compound & space group & case & functional & remark & result \\
\hline
ordered Ge$_{0.25}$Si$_{0.75}$ & Pmn2$_1$, #31 & -0.75% biaxial strain in the (001) plane & DFT (PBEsol) & - & reciprocal of the direction-averaged inverse hole effective mass 0.186 m₀; strain energy 1.221 meV/atom; direction-averaged in-plane stress σ$_{ip}$ (positive for tension) -1.232 GPa \\
marcasite-type OsSb$_2$ & - & -1% uniaxial strain along [100] & DFT (PBEsol) & - & reciprocal of the direction-averaged inverse hole effective mass 0.408 m₀; strain energy 1.420 meV/atom; uniaxial stress (tension positive) -2.128 GPa \\
Ge1 S1 & - & 2D sheet & rVV10 & doubtful: it relaxed to a cell whose proportions differ from the given one's by over 8% & reciprocal of the direction-averaged inverse hole effective mass 0.366 m₀ \\
ordered Ge$_{0.5}$Si$_{0.5}$O$_2$ & C2, #5 & +1.5% uniaxial strain along [100], other dimensions held & DFT (PBEsol) & doubtful & reciprocal of the direction-averaged inverse hole effective mass 4.724 m₀ \\
Hg2 Pb3 Se5 & C2/m, #12 & - & DFT (r2SCAN) & doubtful: the gap is so narrow that the bands may be inverted & reciprocal of the direction-averaged inverse hole effective mass 0.477 m₀ \\
Ge1 S1 Se1 Sn1 & Pmc2$_1$, #26 & +2% biaxial strain in the (001) plane, other dimensions held & optB88-vdW & - & reciprocal of the direction-averaged inverse hole effective mass 0.508 m₀; strain energy 4.912 meV/atom; direction-averaged in-plane stress σ$_{ip}$ (positive for tension) 1.419 GPa \\
Cd5 S6 Zn1 & R3, #146 & -1% biaxial strain in the (0001) plane & PBE+D3(BJ) & - & reciprocal of the direction-averaged inverse hole effective mass 0.360 m₀ \\
W3MoSe8 & P-6m2 & at 4 GPa & GFN1-xTB (tight binding) & - & reciprocal of the direction-averaged inverse hole effective mass 0.517 m₀ \\
Ti2Si3C5 & P3m1 & at 8 GPa & GLLB-SC & - & reciprocal of the direction-averaged inverse hole effective mass 1.896 m₀ \\
W4SSe6Te & Cm & -1.5% biaxial strain in the (100) plane & optB88-vdW & - & reciprocal of the direction-averaged inverse hole effective mass 1.021 m₀ \\
alpha-LiBO$_2$ & - & -1.5% biaxial strain in the (001) plane, other dimensions held & GLLB-SC & - & reciprocal of the direction-averaged inverse hole effective mass 2.235 m₀ \\
Ca1 O3 Sn1 & R-3, #148 & at 9 GPa & DFT (PBEsol) & doubtful & reciprocal of the direction-averaged inverse hole effective mass 1.937 m₀ \\
Ga1 O3 Sc1 & C2/m, #12 & -3% uniaxial strain along [100] & DFT (PBE) & doubtful & reciprocal of the direction-averaged inverse hole effective mass 1.288 m₀ \\
ordered CdSe$_{0.75}$Te$_{0.25}$ & Cm, #8 & +1.12% shear strain between [010] and [100] & SCAN & - & reciprocal of the direction-averaged inverse hole effective mass 0.208 m₀ \\
Ni3 Rb2 S4 & Fmmm, #69 & -1.5% uniaxial strain along [010] & DFT (PBEsol) & doubtful & reciprocal of the direction-averaged inverse hole effective mass 1.987 m₀ \\
Mg2 O3 Zn1 & P-3m1, #164 & - & DFT (PBEsol) & - & reciprocal of the direction-averaged inverse hole effective mass 1.068 m₀ \\
F6 Ga1 Na3 & Fm-3m, #225 & - & AM05 & doubtful & reciprocal of the direction-averaged inverse hole effective mass 3.226 m₀ \\
demicheleite-(I) (BiSI) & Pnma, #62 & - & r2SCAN+rVV10 & doubtful & reciprocal of the direction-averaged inverse hole effective mass 0.980 m₀ \\
ordered Sn$_{0.5}$Ge$_{0.5}$Se & Pmc2$_1$, #26 & +1% uniaxial strain along [100] & rev-vdW-DF2 & - & reciprocal of the direction-averaged inverse hole effective mass 0.362 m₀; strain energy 0.364 meV/atom; uniaxial stress (tension positive) 0.471 GPa \\
Ga4SeS3 & P3m1 & +1.5% biaxial strain in the (0001) plane & PBEsol+D3 & - & reciprocal of the direction-averaged inverse hole effective mass 0.279 m₀; strain energy 3.612 meV/atom; direction-averaged in-plane stress σ$_{ip}$ (positive for tension) 1.899 GPa \\
HfSnS4 & P-3m1 & - & rev-vdW-DF2 & - & reciprocal of the direction-averaged inverse hole effective mass 0.796 m₀ \\
Ge1 O7 Si1 Y2 & Cm, #8 & +1% biaxial strain in the (010) plane & DFT (PBE) & doubtful & reciprocal of the direction-averaged inverse hole effective mass 2.598 m₀ \\
O6 Si2 Ti1 & C2, #5 & -2% uniaxial strain along [010] & DFT (PBEsol) & - & reciprocal of the direction-averaged inverse hole effective mass 2.723 m₀; strain energy 1.272 meV/atom; uniaxial stress (tension positive) -0.976 GPa \\
ordered WSe$_{1.75}$S$_{0.25}$ & Cm, #8 & - & mBJ & - & reciprocal of the direction-averaged inverse hole effective mass 0.797 m₀ \\